{"formula": "Mg2Cd3S5", "sg": "R-3m", "case": "(11-20) surface, 7.5 Å film", "xc": "PBEsol", "electron affinity [eV]": 4.5}
{"formula": "tetragonal Hf5Fe2Au", "sg": "I4/mcm", "case": "Zr dopant on a Hf site (Zr_{Hf}) (14-fold site), 1 in 20", "xc": "HSE06", "density of states within about 0.4 eV of the Fermi energy [states/eV per atom]": 0.614}
{"formula": "bcc silver", "xc": "LDA", "remark": "doubtful", "extinction coefficient κ (λ = 589 nm)": 2.874}
{"formula": "rhombohedral InGa3Al4P8", "sg": "R3m", "case": "neutral Ga on the Al site (Ga_{Al}) (site 1 of 4), 48-atom cell", "xc": "GW (G₀W₀@PBEsol)", "theoretical largest energy gap near the Fermi level [eV]": 1.556, "theoretical highest occupied to lowest unoccupied eigenvalue gap [eV]": 1.556}
{"formula": "trigonal Pd2AuAgSn4", "sg": "P-3m1", "case": "neutral Au monovacancy (V_{Au}), 32-atom cell", "xc": "rev-vdW-DF2", "density of states within about 0.4 eV of the Fermi energy [states/eV per atom]": 0.438}
{"formula": "hcp ruthenium", "sg": "P63/mmc", "case": "substitutional Ag dopant (Ag_{Ru}), 4.17% Ag", "xc": "PBEsol", "density of states within about 0.4 eV of the Fermi energy [states/eV per atom]": 0.864}
{"formula": "tetragonal Zr2CrIr2CuAl2", "sg": "P-4m2", "case": "Pt dopant on an Ir site (Pt_{Ir}) (site 2 of 2), 1 in 8", "xc": "r2SCAN+rVV10", "remark": "doubtful: it includes the strain energy of another functional's geometry", "ΔE_sub [eV]": -0.1}
{"formula": "RhPt5Pd4", "sg": "P4/mmm", "case": "(110) surface, 7.8 Å film", "xc": "r²SCAN", "mean nearest-neighbor separation [angstrom]": 2.700, "separation of the film's two opposite outermost atomic planes [angstrom]": 5.964, "shortest interatomic contact [angstrom]": 2.648}
{"formula": "TlOCl", "sg": "Pmmn", "case": "sheet, 1 layer", "xc": "vdW-DF3-opt2", "electron affinity [eV]": 6.5}
{"formula": "cubic AlSb (aluminum antimonide)", "sg": "F-43m", "case": "Cl dopant on a Sb site (Cl_{Sb}), 1 in 16", "xc": "LDA", "remark": "doubtful: it includes the strain energy of another functional's geometry", "ΔE_sub [eV]": 1.1}
{"formula": "trigonal YIrZn", "sg": "P31m", "case": "Cd dopant on a Zn site (Cd_{Zn}), 1 in 9", "xc": "r²SCAN", "density of states within about 0.4 eV of the Fermi energy [states/eV per atom]": 0.442}
{"formula": "Ni5O8", "sg": "C2/m", "case": "(100) surface, 9.0 Å film", "xc": "r2SCAN+rVV10", "remark": "not the ground state", "electron affinity [eV]": 5.0}
{"formula": "Sc3ZnN", "sg": "R-3c", "xc": "MACE-MPA-0 (machine-learned potential)", "elastic stiffness c11 [GPa]": 188.4, "elastic stiffness c12 [GPa]": 64.17, "elastic stiffness c13 [GPa]": 46.11, "elastic stiffness c33 [GPa]": 194.2, "elastic stiffness c44 [GPa]": -37.80}
{"formula": "orthorhombic MnTe2 (manganese ditelluride)", "sg": "Cmcm", "case": "neutral Te on the Mn site (Te_{Mn}), 24-atom cell, Mn-rich", "xc": "vdW-DF2", "remark": "doubtful: it includes the strain energy of another functional's geometry", "E_form [eV]": 2.9}
{"formula": "Cs2PdAuO4", "sg": "Amm2", "xc": "r²SCAN", "a-axis length [angstrom]": 5.999, "lattice parameter b [angstrom]": 5.194, "c-axis length [angstrom]": 12.52}
{"formula": "orthorhombic HfWSi", "sg": "Pnma", "case": "Ga dopant on a W site (Ga_{W}), 1 in 8", "xc": "r²SCAN", "ΔE_sub [eV]": 1.2}
{"formula": "(110)-oriented orthorhombic Fe4PtNi surface", "sg": "Pmmm", "case": "4.2 Å film", "xc": "PBEsol", "remark": "doubtful", "γ_surf [J m⁻²]": 2.2}
{"formula": "triclinic Zr3Nb5C4N4", "sg": "P1", "case": "neutral C on the N site (C_{N}) (site 2 of 4), 32-atom cell, from the pure elements", "xc": "PET-OMAD-S (machine-learned potential)", "E_form [eV]": 2.0}
{"formula": "orthorhombic CuSbSnS4", "sg": "Imma", "case": "neutral H in an interstitial position (H_{i}), 28-atom cell, from the pure elements", "xc": "r2SCAN+rVV10+SOC", "E_form [eV]": 0.5}
{"formula": "(010)-oriented orthorhombic Sc5As4Se surface", "sg": "Immm", "case": "10.8 Å film", "xc": "r2SCAN+SOC", "remark": "doubtful: it includes the strain energy of another functional's geometry", "γ_surf [J m⁻²]": 0.7}
{"formula": "Cs2HOCl", "sg": "P21/m", "xc": "MACE-MPA-0 (machine-learned potential)", "frequency of the lowest Γ-point optical mode (negative values denote imaginary frequencies) [cm⁻¹]": 37.81}
{"formula": "monoclinic GeAsSe", "sg": "C2/m", "case": "nanosheet, 5 layers", "xc": "optB86b-vdW", "electron affinity [eV]": 4.5}
{"formula": "(100)-oriented orthorhombic AuSnBi2 surface", "sg": "Pmmn", "case": "7.8 Å film", "xc": "PBEsol+D3(BJ)", "WF [eV]": 4.3}
{"formula": "VMo2B2", "sg": "P4/mbm", "xc": "HSE06", "density of states within about 0.2 eV of the Fermi energy [states/eV per atom]": 0.333}